Calculated properties

Task: estimate the DFT-PBEsol result for In substituting for Sn (site 5 of 5) in Sn5Ge3Si4 (space group Pm) (1 in 10).
Answer: DOS near E_F (about ±0.4 eV) 0.147 states/eV per atom

Task: estimate the DFT-PBEsol result for the (11-20) surface plane of trigonal B2 Ga1 P2 Sb1 (space group P3m1) (thickness t = 3.6 Å).
Answer: ionization potential (IP) 5.34 eV

Task: estimate the HSEsol result for a (100) film of SrPd2InSn (about 9 Å thick (on the ordered crystal's own axes), with Ge for the outermost Sn).
Answer: DOS near E_F (about ±0.2 eV) 0.487 states/eV per atom

Q: What does DFT (r2SCAN) give for the (010) surface of Pb4S3Se (space group P21/m) (8.4 Å film)?
A: The calculated band gap is 1.64 eV.

Q: What does DFT (r2SCAN) give for neutral Co on the Ge site (CoGe) in rhombohedral Co3 Ga3 Ge1 (space group R-3m) (28-atom supercell, elemental reference states)?
A: The formation enthalpy is 0.04 eV.

Q: What does DFT (r2SCAN) give for Ta9ZnPd26 (space group I4/mmm)?
A: The DOS near E_F (about ±0.4 eV) is 0.379 states/eV per atom.

Q: What does DFT (LDA) give for a sheet of 2H-MoSSe (space group P63mc) (2 layers)?
A: The direction-averaged hole mass m_h (harmonic mean) is 1.311 m0.

Q: What does DFT (LDA) give for the (001) surface plane of tetragonal Al4 Co1 Ge2 Y2 (space group I4/mmm) (thickness t = 9.7 Å) (remark: doubtful: it includes the strain energy of another functional's geometry)?
A: The surface energy σ is 1.13 J/m^2.

Q: What does hybrid DFT (HSE06) give for the (11-20) surface plane of rhombohedral As2 Ga4 In1 Sb3 (space group R3m) (thickness t = 8.5 Å)?
A: The calculated band gap is 1.38 eV.

Task: estimate the DFT (LDA) result for Sn substituting for Al (SnAl) (next to 12 Ag) in triclinic Ag7 Al3 (space group P-1) (sublattice concentration 1/9) (remark: doubtful).
Answer: DOS near E_F (about ±0.4 eV) 0.269 states/eV per atom

Task: estimate the DFT (r2SCAN) result for Cl substituting for C (ClC) in hexagonal C2 Ga1 Ge1 Hf4 (space group P-6m2) (sublattice concentration 1/8).
Answer: cell length a 3.308 Å, c lattice constant 13.73 Å, average distance from the dopant site to its 6 nearest neighbors 2.449 Å and ΔV/V (per-atom volumes) 1.587 %

Q: What does DFT (LDA) give for Au substituting for Ti (AuTi) in antiferrodistortive strontium titanium oxide (sublattice concentration 1/8) (remark: doubtful: it includes the strain energy of another functional's geometry)?
A: The substitution energy E_sub is 10.87 eV.

In the lab, Al1 Cr2 (C11, I4/mmm) shows a formation enthalpy of -32.7 kJ/mol, or -0.113 eV/atom.
Q: What does DFT-PBEsol give for trigonal Al1 Cr2 (space group P-3m1)?
A: The enthalpy of formation is -0.09 eV atom⁻¹.

Q: What does DFT-PBEsol give for Sr2NiCu (space group P63/mmc)?
A: The average volume per atom is 28.8 Å³ per atom.

Q: What does DFT (r2SCAN) give for neutral vanadium on the Ti site (site 1 of 2) in tetragonal Mn4 Ti3 V1 (space group P4/mmm) (32 atoms/cell)?
A: The mean outward relaxation of the nearest neighbours around the defect is -0.040 Å and the maximum atomic displacement in the host lattice is 0.040 Å.

Task: estimate the HSE12s result for the (10-10) surface plane of hexagonal Ru5 W1 (space group P-62m) (thickness t = 4.1 Å).
Answer: DOS near E_F (about ±0.2 eV) 0.743 states/eV per atom

Task: estimate the rVV10 result for MoInO4 (space group Cmmm).
Answer: largest atomic spin magnetic moment 0.897 μB

Q: What does DFT-PBEsol give for tetragonal Ir2 Si2 Sr1 (space group I4/mmm)?
A: The average volume per atom is 17.4 Å³ per atom.

Task: estimate the r2SCAN+SOC result for the (010) surface plane of monoclinic Ru1 Si1 Ta1 (space group P21/m) (thickness t = 3.7 Å) (remark: doubtful: it includes the strain energy of another functional's geometry).
Answer: surface energy σ 2.62 J/m^2

Task: estimate the DFT (r2SCAN) result for monoclinic Ag1 In1 Se3 Zn1 (space group Cm).
Answer: cell length a 13.93 Å, lattice parameter b 4.155 Å and c lattice constant 6.018 Å

Task: estimate the r2SCAN+rVV10 result for Mn substituting for Si (site 5 of 8) in Si8Ge5Sn3 (space group P3m1) (1 in 24) (remark: doubtful: the moment doesn't fit the electron count, so bands are partly filled on this k-mesh).
Answer: calculated occupied-unoccupied gap 0.000 eV

Task: estimate the SevenNet-0 (machine-learned potential) result for monoclinic Na4 S1 Se3 Sr2 (space group Cm).
Answer: Voigt–Reuss–Hill shear modulus 17.10 GPa, VRH-averaged elastic modulus E 43.18 GPa, maximum zone-centre vibrational frequency of the computational cell 204.8 cm⁻¹, E_mix (ref. SrNa2S2 and SrNa2Se2, both P-3m1) 2.652 meV per atom, ν_H 0.263 and isotropic aggregate V_P 4.052 km s⁻¹

Task: estimate the LAK result for the (010) surface plane of orthorhombic Al1 Ga1 N2 (space group Pna21) (thickness t = 9.4 Å).
Answer: conduction band minimum below the vacuum level 3.08 eV

Task: estimate the GFN1-xTB (tight binding) result for N substituting for S (site 1 of 2) in Nb2S (space group C2/m) (1 in 12).
Answer: DOS near E_F (about ±0.4 eV) 1.560 states/eV per atom